Q: What does RPBE//r2SCAN+rVV10 give for the etch step (*Si)2(*SiH)Si• + CH3F(g) → (*Si)2(*SiH)SiF + CH3(g) (the dangling bond taking F from CH3F) on dimerized Si(100)-(2×1) with one terminal Si-H bond per dimer atom (1.18 nm² cell) (remark: r2SCAN+rVV10 missed its lab check on barriers; semilocal DFT tends to lower or remove radicals' barriers)?
A: The Ea (from the adsorbed state) is 0.72 eV, the barrier height relative to the separated reactants is 0.89 eV, the reverse barrier from the adsorbed products is 1.54 eV and the overall energy barrier (largest increase from any state to a subsequent one, including desorption) is 0.89 eV.

Task: estimate the HSE06-D3(BJ)//r2SCAN+rVV10 result for the etch step COF2(g) → COF (on 1 N) + F (on 1 Si) (COF2 breaking its C-F bond) on bare β-Si3N4(10-10) (1.32 nm² cell) (remark: not checked against measurements; a higher saddle may lie on the way; a lower path may exist).
Answer: Ea (from the adsorbed state) 0.89 eV, barrier height relative to the separated reactants -0.06 eV and reverse barrier 1.83 eV

Q: What does RPBE//r2SCAN+rVV10 give for the etch step (*O)SiF3 + HF(g) + NH3(g) → *OH + NH3(g) + SiF4(g) (HF breaking the last Si-O back bond, with NH3 as the proton's relay; once the site has reacted with 2 HF) on amorphous SiO₂ surface with 4.1 fluorine atoms per square nanometer (at the Si that starts bonded to F at 1.56, F at 1.57, F at 1.57 and O at 1.60 Å, whose 1.60 Å bond breaks, 1.45 nm² cell) (remark: r2SCAN+rVV10 missed its lab check on barriers; a barrierless path may exist; a higher saddle may lie on the way; a proton is already shared or passed in the adsorbed state; one patch of a glass that a learned potential made; one site of one small amorphous model; the saddle covers only a later part of the step; the surface is metastable, as it has a lower form)?
A: The Ea (from the adsorbed state) is 1.09 eV and the overall energy barrier (largest increase from any state to a subsequent one, including desorption) is 1.09 eV.

Task: estimate the r2SCAN+rVV10 result for the reaction SiH3CH3(g) → SiH2CH3* + H* (dissociative adsorption) at the two atoms of one dimer (bare Ge and bare Ge) on clean Ge(001)-2×1, strained by −1.5% in its plane (2.48 nm² cell) (remark: this method missed its lab check on barriers).
Answer: Ea from the adsorbed state 0.64 eV, transition state energy with respect to the isolated reactants 0.13 eV, reverse barrier 1.72 eV and overall reaction barrier, maximum energy rise from any state to a subsequent state 0.64 eV